DFT results

At the rev-vdW-DF2 level, the Co(CH2CHCH)(CO)3 adsorbate on the Co/Si-terminated CoSi(100) slab with a pre-existing Si adlayer of 14.1 atoms nm⁻² (1.56 nm² surface supercell) (remark: the surface itself rearranges; an adsorbed state may be short-lived) shows a shortest bond from adsorbate Co to surface Si of 2.29 Å, a shortest bond from adsorbate C to surface Si of 1.88 Å, a shortest bond from adsorbate O to surface Si of 1.67 Å, a longest Co-C bond length within the adsorbate of 2.30 Å, a longest C-C bond length within the adsorbate of 1.49 Å and a longest C-O bond length within the adsorbate of 1.43 Å.
According to rev-vdW-DF2, Co(acac)2 adsorbed on Si-terminated CoSi2(111) precovered with 4.0 Si per nm² (1.49 nm² cell, acac: acetylacetonate) has a shortest bond from adsorbate Co to surface Si of 2.32 Å, a shortest bond from adsorbate Co to surface Co of 2.79 Å, a shortest bond from adsorbate O to surface Si of 1.79 Å, a longest C-C bond length within the adsorbate of 1.51 Å, a longest Co-O bond length within the adsorbate of 2.22 Å and a longest C-O bond length within the adsorbate of 1.36 Å.